Au4CaLa (I-4m2, tetragonal) by DFT-r2SCAN => 5d orbital population per La atom (occupied states) 2.2, centroid of the occupied La 5d PDOS (EF = 0) -2.91 eV, 4f orbital population per La atom (occupied states) 0.2, centroid of the occupied La 4f PDOS (EF = 0) -2.78 eV, 5d orbital population per Au atom (occupied states) 9.7, centroid of the occupied Au 5d PDOS (EF = 0) -4.67 eV
RhSi64 (P-43m, cubic) by DFT-r2SCAN => 4d orbital population per Rh atom (occupied states) 8.6, centroid of the occupied Rh 4d PDOS (EF = 0) -2.89 eV, 3p orbital population per Si atom (occupied states) 2.8, centroid of the occupied Si 3p PDOS (EF = 0) -3.88 eV
Au3Ca2CuZn4 (P-4m2, tetragonal) by DFT-r2SCAN => 3d orbital population per Cu atom (occupied states) 9.8, centroid of the occupied Cu 3d PDOS (EF = 0) -2.83 eV, 5d orbital population per Au atom (occupied states) 9.8, centroid of the occupied Au 5d PDOS (EF = 0) -5.04 eV, 3d orbital population per Zn atom (occupied states) 10, centroid of the occupied Zn 3d PDOS (EF = 0) -7.56 eV
GeTeTh (I4/mmm, tetragonal) by r2SCAN+rVV10 => 6d orbital population per Th atom (occupied states) 2.7, 5f orbital population per Th atom (occupied states) 0.6, centroid of the occupied Th 5f PDOS (EF = 0) -1.87 eV, 4s orbital population per Ge atom (occupied states) 1.4, centroid of the occupied Ge 4s PDOS (EF = 0) -8.01 eV, 4p orbital population per Ge atom (occupied states) 2.6
KLiSe3U (Cmcm, orthorhombic) by r2SCAN+rVV10 => 3p orbital population per K atom (occupied states) 6.0, centroid of the occupied K 3p PDOS (EF = 0) -14.27 eV, 6d orbital population per U atom (occupied states) 2.4, 5f orbital population per U atom (occupied states) 2.9, centroid of the occupied U 5f PDOS (EF = 0) -1.05 eV, 4p orbital population per Se atom (occupied states) 4.7
CeCu2LiP2 (P-3m1, trigonal) by DFT-r2SCAN => 5d orbital population per Ce atom (occupied states) 2.2, 4f orbital population per Ce atom (occupied states) 1.2, centroid of the occupied Ce 4f PDOS (EF = 0) -0.30 eV, 3d orbital population per Cu atom (occupied states) 9.7, centroid of the occupied Cu 3d PDOS (EF = 0) -3.57 eV, 3p orbital population per P atom (occupied states) 4.1
In2Ir (Fddd, orthorhombic) by DFT-r2SCAN => 5d orbital population per Ir atom (occupied states) 8.1, centroid of the occupied Ir 5d PDOS (EF = 0) -2.56 eV, 5s orbital population per In atom (occupied states) 1.1, centroid of the occupied In 5s PDOS (EF = 0) -5.73 eV, 5p orbital population per In atom (occupied states) 1.9, centroid of the occupied In 5p PDOS (EF = 0) -3.79 eV
Ba2BiPt4Sb3 (P-4m2, tetragonal) by r2SCAN+rVV10 => 5p orbital population per Ba atom (occupied states) 6.0, centroid of the occupied Ba 5p PDOS (EF = 0) -13.47 eV, 5d orbital population per Pt atom (occupied states) 9.2, centroid of the occupied Pt 5d PDOS (EF = 0) -3.33 eV, 6s orbital population per Bi atom (occupied states) 1.8, centroid of the occupied Bi 6s PDOS (EF = 0) -11.24 eV
La2PPd2Pt6 (Amm2, orthorhombic) by DFT-r2SCAN => 5d orbital population per La atom (occupied states) 2.0, centroid of the occupied La 5d PDOS (EF = 0) -3.36 eV, 4f orbital population per La atom (occupied states) 0.2, centroid of the occupied La 4f PDOS (EF = 0) -2.36 eV, 4d orbital population per Pd atom (occupied states) 9.2, centroid of the occupied Pd 4d PDOS (EF = 0) -3.39 eV
NpPd2Rb2Te4 (C2/m, monoclinic) by r2SCAN+rVV10 => 4p orbital population per Rb atom (occupied states) 6.0, centroid of the occupied Rb 4p PDOS (EF = 0) -11.65 eV, 4d orbital population per Pd atom (occupied states) 9.3, centroid of the occupied Pd 4d PDOS (EF = 0) -2.60 eV, 6d orbital population per Np atom (occupied states) 2.4, 5f orbital population per Np atom (occupied states) 4.1
GeI2La2 (R-3m, rhombohedral) by r2SCAN+rVV10 => 5d orbital population per La atom (occupied states) 1.9, 4f orbital population per La atom (occupied states) 0.2, normalized first moment of the occupied La 4f projected density of states about the VBM -1.03 eV, 4s orbital population per Ge atom (occupied states) 1.4, normalized first moment of the occupied Ge 4s projected density of states about the VBM -6.80 eV, 4p orbital population per Ge atom (occupied states) 3.3
PdPt4Y (P-6m2, hexagonal) by DFT-r2SCAN => 4d orbital population per Y atom (occupied states) 1.8, centroid of the occupied Y 4d PDOS (EF = 0) -3.21 eV, 4d orbital population per Pd atom (occupied states) 9.3, centroid of the occupied Pd 4d PDOS (EF = 0) -3.07 eV, 5d orbital population per Pt atom (occupied states) 8.9, centroid of the occupied Pt 5d PDOS (EF = 0) -3.48 eV
NiV (Pmma, orthorhombic) by DFT-r2SCAN => 3d orbital population per V atom (occupied states) 4.0, centroid of the occupied V 3d PDOS (EF = 0) -1.94 eV, 3d orbital population per Ni atom (occupied states) 8.8, centroid of the occupied Ni 3d PDOS (EF = 0) -2.38 eV
Ga2NiTm (Cmcm, orthorhombic) by DFT-r2SCAN => 4p orbital population per Ga atom (occupied states) 2.3, centroid of the occupied Ga 4p PDOS (EF = 0) -3.08 eV
Ba5Br6GeO4 (C2/c, monoclinic) by r2SCAN+rVV10 => 2p orbital population per O atom (occupied states) 5.2, normalized first moment of the occupied O 2p projected density of states about the VBM -1.30 eV, 4p orbital population per Br atom (occupied states) 5.8, normalized first moment of the occupied Br 4p projected density of states about the VBM -1.28 eV
GaPt6Zr (P4/mmm, tetragonal) by DFT-r2SCAN => 4d orbital population per Zr atom (occupied states) 2.9, centroid of the occupied Zr 4d PDOS (EF = 0) -3.83 eV, 5d orbital population per Pt atom (occupied states) 8.9, centroid of the occupied Pt 5d PDOS (EF = 0) -3.56 eV, 4s orbital population per Ga atom (occupied states) 1.3, centroid of the occupied Ga 4s PDOS (EF = 0) -6.97 eV
CeNaO7P2 (Pnma, orthorhombic) by r2SCAN+U => 2p orbital population per O atom (occupied states) 5.0, normalized first moment of the occupied O 2p projected density of states about the VBM -5.01 eV
Ba5Eu8Zn4O21 (I4/m) by DFT-r2SCAN => 5p orbital population per Ba atom (occupied states) 5.9, normalized first moment of the occupied Ba 5p projected density of states about the VBM -11.54 eV, 5d orbital population per Eu atom (occupied states) 1.3, normalized first moment of the occupied Eu 5d projected density of states about the VBM -2.93 eV, 4f orbital population per Eu atom (occupied states) 6.2, normalized first moment of the occupied Eu 4f projected density of states about the VBM -1.08 eV
RbNF6 (R-3) by DFT-r2SCAN => 4p orbital population per Rb atom (occupied states) 6.0, normalized first moment of the occupied Rb 4p projected density of states about the VBM -6.38 eV, 2p orbital population per N atom (occupied states) 2.0, normalized first moment of the occupied N 2p projected density of states about the VBM -6.97 eV, 2p orbital population per F atom (occupied states) 5.2, normalized first moment of the occupied F 2p projected density of states about the VBM -1.63 eV
Sr2NdTaO6 (P21/c) by DFT-r2SCAN => 5d orbital population per Nd atom (occupied states) 1.3, normalized first moment of the occupied Nd 5d projected density of states about the VBM -2.17 eV, 5d orbital population per Ta atom (occupied states) 2.3, normalized first moment of the occupied Ta 5d projected density of states about the VBM -3.04 eV, 2p orbital population per O atom (occupied states) 5.1, normalized first moment of the occupied O 2p projected density of states about the VBM -1.52 eV
AgBaFeP (P4/nmm, tetragonal) by DFT-r2SCAN => 3p orbital population per P atom (occupied states) 4.3, centroid of the occupied P 3p PDOS (EF = 0) -3.92 eV
Li2MnS4Si (Pna21, orthorhombic) by DFT-r2SCAN => 3d orbital population per Mn atom (occupied states) 5.3, normalized first moment of the occupied Mn 3d projected density of states about the VBM -2.18 eV, 3p orbital population per Si atom (occupied states) 2.2, 3p orbital population per S atom (occupied states) 5.0, normalized first moment of the occupied S 3p projected density of states about the VBM -2.39 eV
GeKS3Y (P21/m, monoclinic) by r2SCAN+rVV10 => 3p orbital population per S atom (occupied states) 4.8, normalized first moment of the occupied S 3p projected density of states about the VBM -2.53 eV
Sr3LaMn4O12 (Pmm2) by r2SCAN+U => 2p orbital population per O atom (occupied states) 5.1, centroid of the occupied O 2p PDOS (EF = 0) -3.17 eV
Ba2CuAg (Amm2) by DFT-r2SCAN => 5p orbital population per Ba atom (occupied states) 6.0, centroid of the occupied Ba 5p PDOS (EF = 0) -14.42 eV, 3d orbital population per Cu atom (occupied states) 9.9, centroid of the occupied Cu 3d PDOS (EF = 0) -2.68 eV, 4d orbital population per Ag atom (occupied states) 9.9, centroid of the occupied Ag 4d PDOS (EF = 0) -5.10 eV
O6PdSbSr (P312, trigonal) by DFT-r2SCAN => 2p orbital population per O atom (occupied states) 4.9, centroid of the occupied O 2p PDOS (EF = 0) -2.40 eV
GaN2SbTi4 (P-6m2, hexagonal) by DFT-r2SCAN => 3d orbital population per Ti atom (occupied states) 2.8, centroid of the occupied Ti 3d PDOS (EF = 0) -2.65 eV, 4s orbital population per Ga atom (occupied states) 1.2, centroid of the occupied Ga 4s PDOS (EF = 0) -6.22 eV, 4p orbital population per Ga atom (occupied states) 2.3, centroid of the occupied Ga 4p PDOS (EF = 0) -2.69 eV
Ba2CFe4P3 (Amm2, orthorhombic) by DFT-r2SCAN => 5p orbital population per Ba atom (occupied states) 6.0, centroid of the occupied Ba 5p PDOS (EF = 0) -14.09 eV, 3d orbital population per Fe atom (occupied states) 6.8, centroid of the occupied Fe 3d PDOS (EF = 0) -2.85 eV, 2p orbital population per C atom (occupied states) 3.6, centroid of the occupied C 2p PDOS (EF = 0) -3.87 eV
Dy2NiMnO6 (P21/c) by r2SCAN+U => 5d orbital population per Dy atom (occupied states) 1.2, normalized first moment of the occupied Dy 5d projected density of states about the VBM -3.29 eV, 3d orbital population per Ni atom (occupied states) 8.2, normalized first moment of the occupied Ni 3d projected density of states about the VBM -2.79 eV, 3d orbital population per Mn atom (occupied states) 4.8, normalized first moment of the occupied Mn 3d projected density of states about the VBM -4.01 eV
MgRuZn4 (Immm) by DFT-r2SCAN => 4d orbital population per Ru atom (occupied states) 8.1, centroid of the occupied Ru 4d PDOS (EF = 0) -1.85 eV, 3d orbital population per Zn atom (occupied states) 10, centroid of the occupied Zn 3d PDOS (EF = 0) -7.63 eV
CaLi2Se4U (P2/m, monoclinic) by DFT-r2SCAN => 6d orbital population per U atom (occupied states) 2.4, 5f orbital population per U atom (occupied states) 2.9, normalized first moment of the occupied U 5f projected density of states about the VBM -0.91 eV, 4p orbital population per Se atom (occupied states) 4.9, normalized first moment of the occupied Se 4p projected density of states about the VBM -2.56 eV
Al5CuLaNi (Imm2, orthorhombic) by DFT-r2SCAN => 5d orbital population per La atom (occupied states) 2.3, centroid of the occupied La 5d PDOS (EF = 0) -2.48 eV, 4f orbital population per La atom (occupied states) 0.2, centroid of the occupied La 4f PDOS (EF = 0) -1.63 eV, 3d orbital population per Ni atom (occupied states) 8.9, centroid of the occupied Ni 3d PDOS (EF = 0) -2.48 eV